Simulation summary

| crystal | symmetry | case | method | remark | result |
|---|---|---|---|---|---|
| Ca6Se5 | C2/m | - | MACE-MPA-0+D3(BJ) (machine-learned potential) | - | atomic volume 27.0 Å³/atom |
| HfN4Ti2Zr | Cmmm | - | PBEsol | without LO-TO splitting | top zone-centre optical mode 648 cm^-1 |
| TiVSi | P4/nmm | -2% uniaxial strain along [100] | HSE06 | - | softest optical mode frequency at q = 0 (negative if unstable) 168.9 cm^-1 |
| Ga2AlInAs3Sb | Cm | - | evGW0@r²SCAN | - | calculated minimum direct energy gap 1.076 eV |
| CuPdPtSn | I-4m2 | - | LDA | - | atomic volume 14.8 Å³/atom |
| Li2Al2SeS3 | C2 | - | PET-OMat-S (machine-learned potential) | - | atomic volume 21.0 Å³/atom |
| Ru2WZn | Fm-3m | - | PBEsol | without LO-TO splitting | top zone-centre optical mode 246 cm^-1 |
| Bi2In2Se5 | P-3m1 | (0001)-plane biaxial strain: -3% | rVV10 | without LO-TO splitting | top zone-centre optical mode 169 cm^-1 |
| In2Ga5As7 | R3m | - | PBEsol | without LO-TO splitting | top zone-centre optical mode 267 cm^-1 |
| SnPt2Se6 | P-3m1 | +1.5% biaxial strain in the (0001) plane, other dimensions held | r²SCAN+D3(BJ) | - | electronic DOS in a window of about ±0.2 eV centered on the Fermi energy 0.095 states/eV per atom; total energy per atom referenced to zero strain 6.174 meV/atom; mean biaxial stress (tension positive) 2.813 GPa |
| Al2Cu3Y | P6/mmm | - | BEEF-vdW | - | softest optical mode frequency at q = 0 (negative if unstable) 25.03 cm^-1 |
| AsBaCaLi2Sb | C2/m | - | RS-DDH | - | calculated VBM–CBM gap 1.08 eV |
| Mg3S5SeZn3 | P3m1 | - | r2SCAN | - | total (electronic + ionic) dielectric constant 7.6 |
| tetragonal platinum(II) sulfide | - | -1.5% axial strain along [100] at fixed cross-section | CHGNet 0.3.0 (machine-learned potential) | - | total energy per atom referenced to zero strain 1.070 meV/atom; uniaxial tensile stress (negative in compression) -1.150 GPa |
| CaN2SrZn | I4mm | - | r2SCAN | doubtful | reciprocal of the direction-averaged inverse hole effective mass 0.795 m₀ |
| BaBr6Ge2 | C2/m | - | EV93 | - | effective mass of electrons 0.63 m₀ |